Computed values

r2SCAN gives Al3NP2 (Pm) a mean nearest-neighbour distance of Al of 2.010 Å.